Relaxed structures from a DFT study of interstitial Mg at the perfect screw dislocation in BN (F-43m)

They can include metastable forms and reference structures, such as a clean host or a free molecule. Learned potentials proposed many of the starting structures, and made any amorphous part.

The defect in the perfect supercell (B288MgN288), relaxed in r2SCAN:
577
Lattice="13.2641 -12.5055 0 13.2641 12.5055 0 0 0 10.2107" pbc="T T T"
N 13.258 -10.94 0.001
B 14.728 -10.422 0.001
N 14.721 -8.86 0.003
N 10.312 -8.847 0.002
B 11.782 -8.332 0.002
B 16.186 -8.341 0.003
N 7.369 -6.763 0
N 11.779 -6.77 0.002
N 16.166 -6.778 0.007
B 13.246 -6.252 0.003
B 17.614 -6.252 0.014
B 8.84 -6.245 0
N 8.839 -4.683 -0.001
N 13.247 -4.689 0.003
N 17.606 -4.685 0.031
B 10.311 -4.166 0
B 14.715 -4.168 0.005
B 19.071 -4.167 0.01
N 14.727 -2.605 0.003
N 19.138 -2.587 0.006
N 23.57 -2.601 0.008
B 16.201 -2.08 0.004
B 20.619 -1.997 0.011
N 2.946 -0.518 -0.001
N 16.207 -0.516 0.002
N 25.053 -0.516 0.002
N 20.608 -0.448 0.032
B 4.419 0.004 0
B 17.681 0.01 0.004
B 22.102 0.035 0.007
B 26.524 0.001 0.001
N 4.415 1.564 0.001
N 17.684 1.574 0.001
N 22.104 1.589 0.005
B 5.887 2.087 0.001
B 19.156 2.104 0.004
B 23.578 2.099 0.002
N 5.875 3.647 0.004
N 19.159 3.663 0
B 7.336 4.188 0.006
B 20.632 4.182 0.001
N 7.091 5.771 0.049
B 8.231 6.635 0.013
B 10.309 8.328 0.035
B 11.783 10.423 0.001
N 8.806 7.904 0.222
B 12.52 -10.419 1.278
N 12.517 -8.856 1.278
N 16.929 -8.859 1.281
B 9.575 -8.328 1.278
B 13.985 -8.337 1.28
N 9.574 -6.766 1.277
N 13.978 -6.774 1.282
N 18.331 -6.767 1.319
B 15.44 -6.251 1.287
B 6.635 -6.243 1.275
B 11.044 -6.249 1.278
B 19.755 -6.224 1.337
N 6.634 -4.681 1.275
N 11.045 -4.687 1.277
N 15.439 -4.688 1.29
N 19.828 -4.656 1.316
B 8.104 -4.162 1.275
B 12.515 -4.169 1.279
B 16.903 -4.163 1.295
N 3.688 -2.598 1.274
N 8.105 -2.6 1.275
N 12.521 -2.608 1.276
N 16.93 -2.597 1.286
N 21.339 -2.539 1.319
B 5.16 -2.077 1.275
B 9.578 -2.084 1.275
B 13.995 -2.086 1.278
B 18.408 -2.07 1.285
B 22.831 -2.067 1.288
N 0.736 -0.519 1.277
N 5.159 -0.515 1.275
N 9.581 -0.522 1.273
N 14 -0.523 1.275
N 18.412 -0.504 1.285
N 22.839 -0.505 1.282
B 2.208 0.002 1.276
B 6.632 0.005 1.275
B 11.059 -0.013 1.273
B 15.475 0.001 1.277
B 19.882 0.04 1.293
B 24.313 0.007 1.278
N 11.066 1.544 1.271
N 2.204 1.564 1.278
N 6.633 1.57 1.274
N 15.479 1.565 1.274
N 19.887 1.594 1.288
N 24.313 1.57 1.278
B 3.675 2.085 1.278
B 8.107 2.086 1.27
B 12.542 2.07 1.27
B 16.952 2.091 1.276
B 21.365 2.103 1.282
N 12.551 3.635 1.268
N 8.115 3.665 1.269
N 16.955 3.655 1.274
N 21.367 3.662 1.279
B 9.634 4.092 1.288
B 5.127 4.172 1.289
B 14.025 4.165 1.27
B 18.426 4.181 1.276
N 9.742 5.63 1.292
N 14.034 5.73 1.271
N 18.429 5.742 1.274
B 11.162 6.235 1.292
B 15.498 6.257 1.272
N 11.081 7.802 1.286
N 15.488 7.821 1.272
B 12.547 8.339 1.276
B 16.957 8.345 1.273
N 12.53 9.9 1.276
B 14.003 10.425 1.275
B 21.315 -4.075 1.37
N 11.793 -0.53 2.549
B 8.843 -0.002 2.549
B 13.267 -0.007 2.55
N 8.847 1.563 2.546
N 13.273 1.556 2.547
B 14.747 2.082 2.548
N 14.753 3.646 2.546
B 11.824 4.15 2.548
B 7.366 4.177 2.55
B 16.225 4.173 2.549
N 7.355 5.741 2.544
N 16.229 5.737 2.548
B 8.842 6.262 2.539
B 17.696 6.262 2.55
N 13.287 7.816 2.548
N 17.693 7.825 2.55
B 14.754 8.342 2.549
B 13.26 -12.504 2.553
N 13.258 -10.941 2.554
B 14.73 -10.42 2.555
N 10.31 -8.852 2.554
N 14.724 -8.858 2.556
B 11.781 -8.334 2.555
B 16.192 -8.335 2.56
N 7.369 -6.763 2.553
N 11.778 -6.772 2.555
N 16.173 -6.771 2.57
B 13.246 -6.252 2.558
B 8.839 -6.246 2.553
B 17.63 -6.245 2.581
N 8.839 -4.684 2.552
N 13.246 -4.689 2.557
N 17.646 -4.679 2.575
B 5.899 -4.16 2.551
B 10.31 -4.166 2.553
B 14.715 -4.167 2.561
B 19.117 -4.145 2.58
N 5.897 -2.598 2.551
N 10.313 -2.605 2.551
N 14.727 -2.604 2.557
N 19.137 -2.584 2.573
N 23.579 -2.603 2.556
B 2.951 -2.078 2.551
B 7.369 -2.079 2.551
B 11.788 -2.089 2.552
B 16.201 -2.079 2.56
B 20.613 -2.044 2.579
N 2.948 -0.516 2.552
N 7.369 -0.516 2.55
N 16.206 -0.515 2.556
N 20.619 -0.49 2.572
N 25.052 -0.519 2.554
B 4.421 0.006 2.552
B 17.68 0.009 2.559
B 22.099 0.014 2.561
N 4.419 1.569 2.553
N 17.684 1.574 2.555
N 22.102 1.576 2.557
B 5.892 2.09 2.552
B 10.332 2.057 2.552
B 19.156 2.103 2.559
B 23.575 2.091 2.555
N 10.345 3.607 2.553
N 5.889 3.655 2.553
N 19.159 3.663 2.555
B 20.632 4.181 2.554
N 11.849 5.719 2.557
B 13.307 6.251 2.553
N 8.834 7.829 2.583
B 10.322 8.339 2.559
N 14.744 9.904 2.55
B 11.79 10.423 2.553
B 12.52 -10.42 3.831
N 12.517 -8.857 3.831
N 16.94 -8.854 3.832
B 9.574 -8.331 3.83
B 13.988 -8.336 3.833
N 9.573 -6.768 3.829
N 13.981 -6.773 3.835
N 18.407 -6.768 3.839
B 6.635 -6.242 3.828
B 11.043 -6.25 3.83
B 15.448 -6.25 3.84
B 19.886 -6.242 3.84
N 6.633 -4.68 3.828
N 11.043 -4.688 3.829
N 15.451 -4.686 3.838
N 19.881 -4.681 3.844
B 8.104 -4.162 3.828
B 12.514 -4.169 3.831
B 16.925 -4.161 3.843
B 21.366 -4.164 3.841
N 3.689 -2.598 3.827
N 8.104 -2.6 3.827
N 12.52 -2.608 3.829
N 16.934 -2.597 3.84
N 21.362 -2.594 3.845
B 5.16 -2.077 3.828
B 9.577 -2.084 3.827
B 13.994 -2.085 3.83
B 18.409 -2.071 3.844
B 22.839 -2.08 3.836
N 0.736 -0.518 3.829
N 5.159 -0.514 3.828
N 9.58 -0.522 3.825
N 14 -0.523 3.827
N 18.413 -0.508 3.839
N 22.84 -0.515 3.833
B 2.209 0.004 3.829
B 6.632 0.005 3.827
B 11.059 -0.013 3.825
B 15.473 0.002 3.829
B 19.889 0.018 3.841
B 24.313 0.002 3.831
N 11.066 1.543 3.822
N 2.207 1.566 3.83
N 6.632 1.568 3.826
N 15.479 1.565 3.826
N 19.89 1.581 3.836
N 24.312 1.567 3.831
B 3.68 2.089 3.83
B 8.107 2.084 3.823
B 12.541 2.07 3.821
B 16.951 2.091 3.829
B 21.365 2.095 3.833
N 8.11 3.649 3.82
N 12.55 3.634 3.818
N 16.956 3.655 3.826
N 21.367 3.658 3.83
B 5.15 4.175 3.834
B 9.592 4.152 3.812
B 14.024 4.164 3.821
B 18.427 4.182 3.828
N 9.593 5.72 3.793
N 14.033 5.729 3.822
N 18.429 5.743 3.826
B 11.079 6.248 3.812
B 15.499 6.257 3.824
N 11.071 7.811 3.817
N 15.492 7.821 3.823
B 12.545 8.338 3.821
B 16.959 8.345 3.825
N 12.532 9.9 3.826
B 14.005 10.425 3.827
B 13.261 -12.503 5.106
N 13.259 -10.94 5.106
B 14.732 -10.419 5.106
N 10.31 -8.853 5.106
N 14.728 -8.856 5.107
B 11.78 -8.335 5.106
B 16.201 -8.333 5.109
N 7.369 -6.763 5.104
N 11.777 -6.772 5.106
N 16.195 -6.771 5.111
B 13.245 -6.252 5.107
B 8.839 -6.246 5.105
B 17.672 -6.247 5.115
N 8.838 -4.684 5.105
N 13.245 -4.689 5.106
N 17.668 -4.685 5.114
B 5.898 -4.16 5.104
B 10.309 -4.166 5.105
B 14.715 -4.167 5.107
B 19.149 -4.163 5.123
N 5.897 -2.598 5.104
N 10.312 -2.605 5.104
N 14.726 -2.603 5.108
N 19.151 -2.599 5.12
N 23.584 -2.607 5.105
B 2.951 -2.078 5.103
B 7.369 -2.079 5.104
B 11.788 -2.09 5.103
B 16.201 -2.078 5.111
B 20.629 -2.08 5.125
N 2.948 -0.516 5.104
N 7.369 -0.517 5.103
N 11.793 -0.532 5.1
N 16.205 -0.515 5.107
N 20.626 -0.509 5.114
N 25.053 -0.519 5.106
B 4.421 0.006 5.104
B 8.843 -0.001 5.101
B 13.268 -0.008 5.101
B 17.68 0.009 5.11
B 22.101 0.006 5.111
N 4.42 1.568 5.105
N 8.847 1.561 5.098
N 13.274 1.554 5.097
N 17.683 1.574 5.106
N 22.102 1.572 5.108
B 5.893 2.089 5.105
B 10.328 2.065 5.089
B 14.748 2.081 5.1
B 19.156 2.103 5.106
B 23.575 2.089 5.107
N 10.336 3.622 5.077
N 14.755 3.645 5.096
N 5.893 3.651 5.106
N 19.159 3.664 5.104
B 7.37 4.17 5.103
B 11.812 4.154 5.084
B 16.226 4.173 5.1
B 20.632 4.181 5.105
N 7.372 5.731 5.104
N 11.82 5.718 5.077
N 16.232 5.737 5.098
B 8.857 6.239 5.076
B 13.296 6.251 5.088
B 17.697 6.262 5.101
N 8.851 7.808 5.068
N 13.292 7.815 5.09
N 17.693 7.825 5.103
B 10.334 8.333 5.091
B 14.756 8.341 5.097
N 14.744 9.904 5.102
B 11.792 10.422 5.105
B 9.602 4.133 6.341
N 9.62 5.672 6.319
B 11.098 6.238 6.34
N 11.114 7.806 6.344
B 12.521 -10.419 6.382
N 12.517 -8.856 6.382
N 16.94 -8.856 6.383
B 9.575 -8.329 6.381
B 13.987 -8.336 6.382
N 9.573 -6.767 6.381
N 13.98 -6.774 6.381
N 18.409 -6.773 6.388
B 15.446 -6.252 6.38
B 6.635 -6.243 6.38
B 11.043 -6.249 6.382
B 19.895 -6.249 6.393
N 6.633 -4.681 6.38
N 11.043 -4.687 6.382
N 15.443 -4.687 6.378
N 19.892 -4.695 6.396
B 8.104 -4.162 6.381
B 12.515 -4.169 6.382
B 16.911 -4.164 6.379
B 21.406 -4.203 6.352
N 3.688 -2.598 6.38
N 8.104 -2.6 6.38
N 12.521 -2.608 6.381
N 16.933 -2.598 6.385
N 21.375 -2.606 6.4
B 5.16 -2.077 6.38
B 9.577 -2.084 6.38
B 13.994 -2.085 6.382
B 18.414 -2.076 6.393
B 22.843 -2.085 6.39
N 0.737 -0.518 6.381
N 5.158 -0.515 6.38
N 9.58 -0.522 6.378
N 14 -0.523 6.38
N 18.414 -0.508 6.385
N 22.841 -0.513 6.385
B 2.209 0.004 6.381
B 6.631 0.004 6.38
B 11.059 -0.014 6.372
B 15.474 0.001 6.382
B 19.886 0.033 6.379
B 24.314 0.003 6.384
N 11.067 1.54 6.364
N 2.207 1.566 6.382
N 6.632 1.566 6.38
N 15.479 1.565 6.379
N 19.888 1.59 6.377
N 24.313 1.568 6.383
B 3.68 2.088 6.382
B 8.107 2.083 6.377
B 12.542 2.069 6.368
B 16.952 2.091 6.38
B 21.365 2.101 6.381
N 8.113 3.643 6.375
N 12.553 3.632 6.359
N 16.956 3.655 6.378
N 21.367 3.661 6.381
B 5.151 4.173 6.384
B 14.026 4.164 6.367
B 18.427 4.181 6.379
N 14.038 5.73 6.36
N 18.429 5.743 6.379
B 15.5 6.258 6.37
N 15.489 7.821 6.376
B 12.557 8.335 6.362
B 16.957 8.345 6.379
N 12.534 9.901 6.378
B 14.004 10.425 6.38
N 8.993 7.691 7.459
B 17.628 -6.257 7.648
N 17.614 -4.687 7.638
N 20.612 -0.455 7.638
N 13.273 1.556 7.649
B 10.337 2.047 7.632
N 10.357 3.585 7.61
N 14.753 3.647 7.648
B 11.833 4.145 7.626
N 11.878 5.717 7.602
B 8.912 6.211 7.58
B 13.319 6.251 7.627
N 13.285 7.816 7.649
B 10.351 8.302 7.609
N 13.259 -10.94 7.658
B 14.729 -10.422 7.658
N 14.723 -8.86 7.658
N 10.312 -8.848 7.658
B 11.782 -8.332 7.658
B 16.189 -8.34 7.657
N 7.369 -6.763 7.657
N 11.778 -6.77 7.658
N 16.171 -6.778 7.652
B 13.247 -6.251 7.658
B 8.839 -6.245 7.657
N 8.839 -4.683 7.657
N 13.247 -4.689 7.658
B 5.898 -4.16 7.656
B 10.31 -4.166 7.657
B 14.716 -4.167 7.658
B 19.083 -4.177 7.668
N 5.896 -2.598 7.657
N 10.313 -2.604 7.657
N 14.727 -2.604 7.659
N 19.145 -2.592 7.671
N 23.577 -2.609 7.658
B 2.95 -2.078 7.657
B 7.368 -2.079 7.657
B 11.788 -2.089 7.656
B 16.202 -2.08 7.661
B 20.628 -2.002 7.676
N 2.947 -0.517 7.657
N 7.369 -0.517 7.657
N 11.793 -0.53 7.653
N 16.207 -0.516 7.659
N 25.054 -0.517 7.658
B 4.42 0.005 7.657
B 8.843 -0.002 7.655
B 13.267 -0.007 7.654
B 17.682 0.009 7.66
B 22.105 0.031 7.658
B 26.524 0.001 7.657
N 4.418 1.566 7.658
N 8.847 1.561 7.653
N 17.684 1.574 7.658
N 22.105 1.587 7.657
B 5.893 2.089 7.657
B 14.747 2.082 7.652
B 19.156 2.103 7.657
B 23.578 2.098 7.659
N 5.89 3.648 7.66
N 19.159 3.663 7.657
B 7.371 4.177 7.658
B 16.225 4.174 7.652
B 20.632 4.181 7.657
N 7.373 5.729 7.678
N 16.229 5.738 7.651
B 17.696 6.262 7.654
N 17.692 7.825 7.655
B 14.751 8.343 7.654
N 14.742 9.904 7.656
B 11.785 10.419 7.658
Mg 21.306 -4.079 8.81
N 9.818 5.593 8.773
B 12.523 -10.413 8.935
N 12.52 -8.852 8.935
N 16.922 -8.872 8.935
B 9.575 -8.327 8.935
B 13.986 -8.336 8.935
N 9.574 -6.766 8.934
N 13.979 -6.773 8.935
N 18.32 -6.812 8.921
B 15.442 -6.253 8.935
B 6.634 -6.243 8.933
B 11.044 -6.248 8.935
B 19.727 -6.248 8.918
N 19.618 -4.766 8.946
N 6.633 -4.681 8.933
N 11.045 -4.687 8.934
N 15.442 -4.689 8.937
B 8.104 -4.162 8.933
B 12.516 -4.169 8.935
B 16.906 -4.165 8.938
N 3.688 -2.598 8.933
N 8.105 -2.6 8.933
N 12.521 -2.608 8.934
N 16.931 -2.6 8.939
B 5.16 -2.077 8.933
B 9.578 -2.084 8.933
B 13.995 -2.086 8.935
B 18.41 -2.072 8.941
B 22.831 -2.015 8.941
N 0.734 -0.521 8.934
N 5.159 -0.514 8.934
N 9.581 -0.523 8.931
N 14 -0.523 8.932
N 18.414 -0.504 8.938
N 22.87 -0.46 8.938
B 2.206 0 8.934
B 6.632 0.005 8.933
B 11.06 -0.014 8.928
B 15.475 0.001 8.934
B 19.885 0.038 8.94
B 24.323 0.026 8.936
N 11.067 1.541 8.922
N 2.201 1.56 8.935
N 6.633 1.571 8.934
N 15.479 1.565 8.931
N 19.889 1.592 8.936
N 24.322 1.584 8.936
B 3.671 2.08 8.934
B 8.109 2.087 8.934
B 12.542 2.07 8.924
B 16.952 2.091 8.933
B 21.366 2.104 8.936
N 12.553 3.635 8.917
N 8.122 3.67 8.934
N 16.955 3.655 8.931
N 21.367 3.663 8.935
B 9.654 4.07 8.87
B 5.118 4.155 8.931
B 14.026 4.166 8.923
B 18.426 4.181 8.933
N 14.036 5.731 8.92
N 18.428 5.742 8.932
B 11.195 6.223 8.863
B 15.498 6.257 8.926
N 11.059 7.787 8.928
N 15.488 7.821 8.93
B 12.536 8.336 8.932
B 16.957 8.345 8.931
N 12.525 9.897 8.934
B 14 10.422 8.933
N 21.361 -2.295 8.954
B 9.417 5.848 10.092
B 5.898 -4.16 10.209
N 5.897 -2.598 10.209
N 10.313 -2.605 10.209
B 2.95 -2.079 10.209
B 7.369 -2.08 10.209
B 11.788 -2.089 10.209
N 7.369 -0.516 10.209
N 11.793 -0.529 10.207
B 8.844 -0.003 10.207
B 13.268 -0.006 10.207
N 8.849 1.562 10.206
N 13.273 1.557 10.204
B 10.337 2.05 10.201
B 14.747 2.083 10.206
N 10.357 3.598 10.194
N 14.752 3.647 10.204
B 11.836 4.145 10.197
B 16.224 4.173 10.206
N 11.865 5.714 10.194
N 16.228 5.737 10.206
B 13.315 6.25 10.2
B 17.695 6.262 10.208
N 13.282 7.815 10.206
N 17.692 7.824 10.208
B 14.751 8.342 10.206
N 14.741 9.903 10.209
